polar orthorhombic (Pca21) HfO2 with Zr on 75% of the cation sites, with the dopants filling adjacent cation planes in turn, normal to the polar phase's b axis, stress-free, Zr24Hf8O64 cell
functional: r²SCAN
mean static relative permittivity at constant strain: 24.7
static dielectric constant along the long a axis at fixed strain: 21.2
ε22(0), electronic plus ionic, at fixed strain: 26.9
static dielectric constant parallel to the polarization axis c at constant strain: 26.1

P21/c monoclinic phase of Hf₀.₅Zr₀.₅O₂ with Ge dopants occupying 6.25% of cation sites, epitaxially strained to the (001) plane of the polar phase at +3% biaxial strain, in its own lowest-energy orientation, single Hf₁₅Zr₁₅Ge₂O₆₄ SQS
functional: r²SCAN+rVV10
remark: not checked against measurements
mean static relative permittivity at constant strain: 19.2
clamped static ε⊥ with the long axis and the twofold axis in-plane: 20.9
average ion-clamped dielectric constant ε∞: 4.68
smallest eigenvalue of the static εr tensor at zero strain change: 16.5
intermediate principal component of the static permittivity tensor (clamped): 19.9
highest principal static relative permittivity at constant strain: 21.0

m-Hf₀.₅Zr₀.₅O₂ (space group P21/c) with substitutional La at 3.12% and Gd at 3.12% of cation sites plus charge-compensating vacancies at 1.56% of O sites, stress-free, Hf₁₅Zr₁₅LaGdO₆₃ SQS supercell, one configuration
functional: LDA
mean static relative permittivity at constant strain: 18.8
smallest eigenvalue of the static εr tensor at zero strain change: 15.7
intermediate principal component of the static permittivity tensor (clamped): 19.7
highest principal static relative permittivity at constant strain: 21.0

perovskite SrTiO₃/BaTiO₃ (001) superlattice, 3 and 1 cation planes in turn, stress-free, space group Pc, pseudocubic axes a ≤ b, single domain at 0 K and fixed strain
functional: PBEsol
remark: the same calculation in r2SCAN+rVV10 missed its lab check; a very soft mode makes the permittivity uncertain normal to the layers; functionals disagree over twofold along one direction; the cell is polar, so this may be a frozen ferroelectric's response; omits the quantum motion that keeps real SrTiO3 non-polar
average static permittivity ⟨εs⟩: 173
static εr normal to the layers: 187
εs along a: 166
εb(0): 166
static permittivity parallel to the c axis: 187